Calculated properties

- clean (110) facet of Mo, reaction EtOH → C2H5O* + H* (by C-H scission; EtOH = ethanol), 1.12 nm² cell: r²SCAN+rVV10 Bader charge of the reacting Mo atom at the transition state 0.20 e, Bader charge of the reacting C atom at the transition state 0.23 e, Bader charge of the reacting H atom at the transition state -0.19 e
- clean (110) facet of W, reaction Mo(NMe2)4 → Mo(NMe2)3* + NMe2* (Mo(NMe2)4 = tetrakis(dimethylamido)molybdenum), 1.13 nm² cell: r²SCAN+rVV10 (remark: other bonds change too) Bader charge of the reacting Mo atom at the transition state 1.09 e, Bader charge of the reacting N atom at the transition state -1.16 e
- methylated amorphous SiO2 (a model of SiOCH), with 2.8 Si-CH3 and 1.4 OH per nm², carrying the product of O-H* + MoOF4 → O-MoOF3* + HF, reaction MoOF3* + H2 → MoHOF2* + HF, 1.45 nm² cell: r²SCAN+rVV10 (remark: one patch of a glass that a learned potential made; the reference surface relaxed to a lower form; the slab may have a lower form) Bader charge of the reacting Mo atom at the transition state 2.88 e, Bader charge of the reacting F atom at the transition state -0.70 e